| Crystal | Case | Method | Remark | Result |
|---|---|---|---|---|
| methylated a-SiO2 slab modeling SiOCH, bearing 2.8 Si-CH3 groups and 1.4 OH groups per nm² | reaction O-H* + Ni(dmap)2 → O-Ni(dmap)* + Hdmap (Ni(dmap)2 = bis(1-dimethylamino-2-propoxo)nickel) at a full inhibitor layer of (dimethylamino)trimethylsilane (bound by SiMe3(NMe2) + H* → SiC3H9* + C2H7N; 0.7 per nm²), 1.45 nm² slab cell, gas phase at 10 Pa | transition-state theory on HSE06-D3(BJ)//r²SCAN+rVV10 | not checked against measurements; an unconfirmed saddle; one patch of a glass that a learned potential made; the slab may have a lower form; with estimated vibrations | log10 of the net rate per site in s⁻¹ at 150 °C, ignoring competing reactions 0.7; log10 of the net rate per site in s⁻¹ at 250 °C, ignoring competing reactions 1.0; log10 of the net rate per site in s⁻¹ at 350 °C, ignoring competing reactions 0.9 |
| TiN(111) with θ(O) = 1 at the next N sites and θ(H) = 1/3 on top of the O | reaction O-H* + Zr(NMe2)4 → O-Zr(NMe2)3* + HNMe2 (with further changes of bonds; Zr(NMe2)4 = tetrakis(dimethylamido)zirconium), 0.93 nm² of surface per supercell | r²SCAN+rVV10 | other bonds change too | newly formed Zr-O bond length in the product 2.16 Å |
| Ru (0001), bare | reaction [C4H9S]* + Hf(MeCp)2Me2 → Me* + [C4H9S]Hf(MeCp)2Me (Hf(MeCp)2Me2 = dimethylbis(methylcyclopentadienyl)hafnium) at a full inhibitor layer of butanethiol (bound by BuSH → C4H9S* + ½ H2; 5.7 per nm²), less one molecule per cell,, 1.57 nm² of surface per supercell | r²SCAN+rVV10 | not checked against measurements; from a constrained structure, not a true saddle | ETS relative to the separated reactants 3.82 eV; reaction barrier from the adsorbed state 4.52 eV |
| bare Cu(111) | bis(cyclopentadienyl)dimethylhafnium adsorbed on a full inhibitor layer of aniline (bound by aniline → C6H6N* + ½ H2; 5.4 per nm²), less one molecule per cell,, 1.48 nm² cell | r²SCAN+rVV10 | - | min. d(H···H) between adsorbate and inhibitor 2.23 Å; Hf height of the precursor above the pristine layer's top heavy atom 3.8 Å; net Bader charge on the adsorbed molecule -0.01 e |
| a-HfO2 slab with 6.7 surface OH per nm² | reaction Hf(NO3)4 → Hf(NO3)3* + NO3* at a full inhibitor layer of aniline (bound by aniline + OH* → C6H6N* + H2O; 4.2 per nm²), 1.19 nm² of surface per supercell | r²SCAN+rVV10 | not checked against measurements; a higher saddle may lie on the way; from a constrained structure, not a true saddle; one patch of a glass that a learned potential made | ETS relative to the separated reactants 1.85 eV; shift of the transition-state energy by the inhibitor, inhibited less uninhibited surface, each at its best site 4.13 eV |
| bare W(110) | HfCl4 adsorbed on a full inhibitor layer of butanethiol (bound by BuSH → C4H9S* + ½ H2; 6.1 per nm²), 1.48 nm² cell, gas at 10 Pa | transition-state theory on optB88-vdW//r²SCAN+rVV10 | not checked against measurements; with estimated vibrations | log10(equilibrium coverage) of the molecularly adsorbed species at 250 °C, as a fraction of sites and with reactions neglected -9.3 |